Within r²SCAN+rVV10, a surface Ta atom (bonded to H and 3 N, and to S of the adsorbate; level with the adsorbate-free surface's top heavy atom) beside reacted EtSH (split into C2H5 (on Ta), S (on Ta) and H (on Ta)) on bare θ-TaN(0001), ending in Ta (coverage 1.12 per nm²) (remark: the surface is metastable, as it has a lower form; other products may be lower) is found to have a length of the Ta–H bond of 2.05 Å, a minimum Ta–N bond length of 2.24 Å, a maximum bond distance r_max(Ta–N) of 2.25 Å and a surface–adsorbate Ta–S bond length of 2.42 Å.